1. Li<sub>2</sub>NaKSe<sub>2</sub> (P4mm, no. 99): HSE06 volume 22.4 Å³/atom
2. epsilon1-copper germanide (Pmmn, no. 59), under uniaxial strain of -1.5% in the [001] direction: r2SCAN calculated band gap 0.00 eV
3. CsInH4 (F-43m): r2SCAN+D3(BJ) formation energy -0.13 eV/atom
4. GaHf<sub>4</sub>C<sub>2</sub>Se (P-6m2, no. 187): HSE06 calculated band gap 0.00 eV